DFT results

Q: What does r²SCAN+rVV10 give for the reaction Si-CH3 + CH3OH → Si-OCH3 + CH4 of one molecule with one Si-CH3 bond in a-SiC:H (42 at.% H, Si40C44H60) (one 1.88-Å bond chosen as typical, the Si under attack bonded to 4 C, the departing C to 3 H and 1 Si at 106°, 108° and 120° to that bond, molecule next to it, not yet reacted) (remark: the glass is a bond-switching model)?
A: The distance between the attacked Si and the leaving C is 1.88 Å, the Si–O distance (attacked atom to the molecule's O) is 4.30 Å, the distance between the O of the molecule and the transferred H is 0.98 Å and the distance between the leaving-group carbon and the transferring hydrogen is 2.90 Å.

Task: estimate the rev-vdW-DF2 result for the surface step Al(C2H5)3(ads) → Al(C2H5)2(ads) + C2H5(ads) on Al/Sc-terminated Al3Sc(111) with a preadsorbed Br coverage of 6.9 nm⁻² (in-plane cell area 1.16 nm²).
Answer: Al-C bond length in the transition state (breaking bond) 2.65 Å, magnitude of the imaginary vibrational wavenumber at the saddle point, slab kept rigid 80 cm-1, transition-state net Bader charge of the adsorbate 0.77 e and ΔE_ZPE‡ for the forward reaction -0.03 eV

Task: estimate the RPBE result for an O vacancy near the interface between amorphous SiO2 and monolayer MoS2, SiO2 on top (4.5 Å into the amorphous SiO2 from interface 1, total charge 0, reaction: Si-Si + a free H atom → Si• + H-Si, or a bridge of H) (remark: one path at one site in one model; may include a change elsewhere in the stack; the start was held apart, and is no minimum; not checked against measurements).
Answer: relative energy of the initial state, neutral site plus free H atom as reference 0.27 eV

Q: What does optB86b-vdW on r²SCAN geometries give for a substitutional Rh impurity at the P site in MoP (space group P-6m2, hexagonal) (rich limits from the elemental reference phases or the onset of spontaneous vacancy formation, neglecting secondary compound phases) (remark: not checked against measurements)?
A: The heat of solution of bulk rhodium at the Mo-rich limit is 2.11 eV and the heat of solution of bulk rhodium at the P-rich limit is 3.48 eV.